First-principles data

Compound  Case  Functional  Remark  BDE at 0 K [eV]
gas-phase dissociation MnCp(C2Me2)(CO) → Mn(C2Me2)(CO) + Cp  C2Me2: 2-butyne  B2GP-PLYP-D3(BJ)//ωB97X-D3(BJ)  not checked against measurements; a ground state's spin is unsure; spin-contaminated  3.82
gas-phase dissociation NbF5(PMe3) → NbF5 + PMe3  -  ωB97M-V//ωB97X-D3(BJ)  not checked against measurements  1.13
gas-phase dissociation AlCl2(StBu) → AlCl(StBu) + Cl  -  CCSD(T)//ωB97X-D3(BJ)  not checked against measurements  5.00
gas-phase dissociation MgCpCl → MgCp + Cl  -  ωB97M-V//ωB97X-D3(BJ)  not checked against measurements  4.98
gas-phase dissociation Sc(OH)(OEt)2 → Sc(OH)(OEt) + OEt  -  r2SCAN-D4//ωB97X-D3(BJ)  not checked against measurements; a structure keeps a stray imaginary mode  4.68
gas-phase dissociation AsMe2(NHtBu) → AsMe2 + NHtBu  -  ωB97M-V//ωB97X-D3(BJ)  not checked against measurements  2.71
gas-phase dissociation FeCpCl → FeCp + Cl  -  CCSD(T)//ωB97X-D3(BJ)  not checked against measurements; a ground state's spin is unsure  4.75
gas-phase dissociation MoCl4(thf)2 → MoCl3(thf)2 + Cl  thf: tetrahydrofuran  B2GP-PLYP-D3(BJ)//ωB97X-D3(BJ)  not checked against measurements  3.03
gas-phase dissociation GeH2(NMe2)2 → GeH(NMe2)2 + H  -  CCSD(T)//ωB97X-D3(BJ)  not checked against measurements  3.47
gas-phase dissociation CrCp(CO)2(NO) → Cr(CO)2(NO) + Cp  -  ωB97M-V//ωB97X-D3(BJ)  not checked against measurements; the double hybrid and the other functionals disagree; spin-contaminated  4.07
gas-phase dissociation YCl2(NMe2) → YCl2 + NMe2  -  ωB97M-V//ωB97X-D3(BJ)  not checked against measurements  3.81
reaction ReOF<sub>4</sub>(g) → ReOF<sub>3</sub>(g) + F(g)  -  CCSD(T)//ωB97X-D3(BJ)  not checked against measurements; some of this molecule's thresholds have a large triples correction  4.68
the gas-phase dissociation CoCp(CO)(NCMe) → Co(CO)(NCMe) + Cp  NCMe: acetonitrile  r2SCAN-D4//ωB97X-D3(BJ)  not checked against measurements; a ground state's spin is unsure  2.95
the gas-phase dissociation CoCp(NCMe) → CoCp + MeCN  NCMe: acetonitrile  PBE0-D3(BJ)//ωB97X-D3(BJ)  not checked against measurements; a ground state's spin is unsure  1.57
gas-phase dissociation FeCpH(CO) → FeCpH + CO  -  CCSD(T)//ωB97X-D3(BJ)  not checked against measurements; some of this molecule's thresholds have a large triples correction  1.01
loss of NCO from ZrCl<sub>3</sub>(NCO) to give ZrCl<sub>3</sub> in the gas phase  -  CCSD(T)//ωB97X-D3(BJ)  not checked against measurements  5.07
gas-phase reaction ScCl<sub>3</sub>(C4H8O) → ScCl<sub>2</sub>(C4H8O) + Cl  thf: tetrahydrofuran  ωB97M-V//ωB97X-D3(BJ)  not checked against measurements  5.21
loss of N<sub>2</sub> from Fe(CO)<sub>4</sub>(N<sub>2</sub>) to give Fe(CO)<sub>4</sub> in the gas phase  -  r2SCAN-D4//ωB97X-D3(BJ)  not checked against measurements; the double hybrid and the other functionals disagree; a ground state's spin is unsure  0.71
gas-phase dissociation YCp2Br → YCpBr + Cp  -  r2SCAN-D4//ωB97X-D3(BJ)  not checked against measurements  4.40
gas-phase dissociation Y(NMe2)3 → Y(NMe2)2 + NMe2  -  r2SCAN-D4//ωB97X-D3(BJ)  not checked against measurements  3.27
the gas-phase dissociation Cr(CO)5(SMe2) → Cr(CO)4(SMe2) + CO  -  B2GP-PLYP-D3(BJ)//ωB97X-D3(BJ)  not checked against measurements  1.76
loss of CO from Mn(SiH<sub>3</sub>)(CO)<sub>4</sub> to give Mn(SiH<sub>3</sub>)(CO)<sub>3</sub> in the gas phase  -  B2GP-PLYP-D3(BJ)//ωB97X-D3(BJ)  not checked against measurements; the double hybrid and the other functionals disagree; a ground state's spin is unsure; spin-contaminated  2.65
gas-phase dissociation As(iPr)3 → As(iPr)2 + iPr  -  B2GP-PLYP-D3(BJ)//ωB97X-D3(BJ)  not checked against measurements  2.40
gas-phase dissociation Pd(OH)(hfac) → Pd(hfac) + OH  hfac: hexafluoroacetylacetonato  B2GP-PLYP-D3(BJ)//ωB97X-D3(BJ)  not checked against measurements  2.30
Co(CO)<sub>2</sub>(NO)·NC5H5 → Co(CO)<sub>2</sub>(NO) + NC5H5 (gas phase)  py: pyridine  ωB97M-V//ωB97X-D3(BJ)  not checked against measurements; spin-contaminated  1.07
gas-phase dissociation BMe2(NHtBu) → BMe2 + NHtBu  -  CCSD(T)//ωB97X-D3(BJ)  not checked against measurements  5.54
gas-phase dissociation Pt(CO)<sub>2</sub>(thf) → Pt(CO)<sub>2</sub> + THF  thf: tetrahydrofuran  r2SCAN-D4//ωB97X-D3(BJ)  not checked against measurements  0.44
reaction NbF<sub>5</sub>(NH<sub>3</sub>)(g) → NbF<sub>4</sub>(NH<sub>3</sub>)(g) + F(g)  -  CCSD(T)//ωB97X-D3(BJ)  not checked against measurements  5.50
the gas-phase dissociation As(NH2)(NHtBu)2 → As(NHtBu)2 + NH2  -  r2SCAN-D4//ωB97X-D3(BJ)  not checked against measurements  2.73